{"compound": "HfTiV2Mo8", "space_group": "Pmm2", "method": "GGA-PBEsol", "density of states within about 0.4 eV of the Fermi level [states/eV per atom]": 1.001, "energy of mixing from TiV3Mo8 and Hf3TiMo8 in the P-4m2 structure [meV/atom]": 3.683}
{"compound": "Ti-Rh-Co compound TiRhCo4", "space_group": "No. 216", "method": "BLYP", "remark": "doubtful", "density of states within about 0.4 eV of the Fermi level [states/eV per atom]": 1.317, "spin polarisation near the Fermi level [%]": -58.31, "largest spin moment on one atom [μB]": 1.509}
{"compound": "La2Pt3HfGe4 (lanthanum platinum hafnium germanide)", "space_group": "No. 115", "system": "point defect Al_Pt (4-fold site), with 16.7% aluminum", "method": "r²SCAN", "density of states within about 0.4 eV of the Fermi level [states/eV per atom]": 0.412}
{"compound": "Zr3N2 (zirconium nitride)", "space_group": "No. 160", "system": "neutral point defect Vac_N (site 1 of 2), 35-atom simulation cell", "method": "HSE12s", "density of states within about 0.4 eV of the Fermi level [states/eV per atom]": 0.511}
{"compound": "Ta3Sn", "space_group": "Pm-3n", "system": "Bi substituting for Sn, 25% Bi", "method": "HISS", "density of states within about 0.4 eV of the Fermi level [states/eV per atom]": 0.613}
{"compound": "Pd8BiP3", "space_group": "Cm", "method": "r²SCAN", "density of states within about 0.4 eV of the Fermi level [states/eV per atom]": 0.343}
{"compound": "Ti6VSb2 (titanium vanadium antimonide)", "space_group": "No. 189", "method": "r²SCAN", "density of states within about 0.4 eV of the Fermi level [states/eV per atom]": 0.959}
{"compound": "Cu2NiZnTe4 (copper nickel zinc telluride)", "space_group": "No. 121", "system": "point defect Ag_Cu, 1/8 substitution", "method": "r²SCAN", "density of states within about 0.4 eV of the Fermi level [states/eV per atom]": 0.684}
{"compound": "BaPdAg2In4", "space_group": "R-3m", "system": "Cu substituting for Pd, 1 in 4", "method": "WC", "density of states within about 0.4 eV of the Fermi level [states/eV per atom]": 0.417}
{"compound": "Ta-W-Ru compound Ta2WRu", "space_group": "No. 225", "system": "neutral point defect Ru_W, 32-atom simulation cell", "method": "r²SCAN", "density of states within about 0.4 eV of the Fermi level [states/eV per atom]": 0.442}
{"compound": "Ti3WMo2B4", "space_group": "Amm2", "system": "neutral Mo-on-Ti antisite (12-fold site), 30-atom cell", "method": "OFR2", "density of states within about 0.4 eV of the Fermi level [states/eV per atom]": 0.343}
{"compound": "Hf6CN5", "space_group": "No. 10", "system": "neutral point defect O_i, 24-atom simulation cell", "method": "r²SCAN", "density of states within about 0.4 eV of the Fermi level [states/eV per atom]": 0.187}
{"compound": "Heusler MnCo2Ge", "system": "point defect Ru_Mn, 1/8 substitution", "method": "r²SCAN", "density of states within about 0.4 eV of the Fermi level [states/eV per atom]": 0.333, "spin polarisation near the Fermi level [%]": 61.91, "net spin moment of the cell [μB]": 41.02, "largest spin moment on one atom [μB]": 3.321}
{"compound": "HfZrMoN3 (hafnium zirconium molybdenum nitride)", "space_group": "No. 186", "system": "point defect W_Mo, 1/8 substitution", "method": "r²SCAN+SOC", "density of states within about 0.4 eV of the Fermi level [states/eV per atom]": 0.446}
{"compound": "Ag-Al compound Ag5Al3", "space_group": "No. 8", "method": "r²SCAN", "density of states within about 0.4 eV of the Fermi level [states/eV per atom]": 0.222}
{"compound": "Nb-Ir-Zn compound NbIrZn", "space_group": "No. 189", "method": "r²SCAN+SOC", "density of states within about 0.4 eV of the Fermi level [states/eV per atom]": 0.678}